Simulation summary

Compound; Case; Method; Remark; log₁₀ of the first-order rate constant for barrier crossing at 400 °C, in s⁻¹; log₁₀ of the first-order rate constant for barrier crossing at 600 °C, in s⁻¹; log₁₀ of the first-order rate constant for barrier crossing at 800 °C, in s⁻¹; log₁₀ of the first-order rate constant for barrier crossing at 1000 °C, in s⁻¹
otherwise H-covered Si0.5Ge0.5(001)-2×1, strained to the lattice of Si (−2.0%); reaction Cl* + H* → HCl(g) (recombinative desorption) at the two atoms of one dimer (Ge-Cl and Ge-H), 2.36 nm² cell; transition-state theory on RPBE//r2SCAN+rVV10; "r2SCAN+rVV10 missed its lab check on barriers; one random arrangement of the alloy; the products lie above the transition state"; 1.9; 4.5; 6.1; 7.3
(001)-(2×1) surface of Si, clean away from the reaction site; reaction H* + H* → H2(g) (recombinative desorption) at neighbouring atoms of two dimers in one row (Si-H and Si-H), periodic surface cell, 2.36 nm²; transition-state theory on RPBE//r2SCAN+rVV10; "r2SCAN+rVV10 missed its lab check on barriers; a bare dimer is flat rather than buckled in some state; the reference surface relaxed to a lower form"; -1.1; 2.4; 4.6; 6.1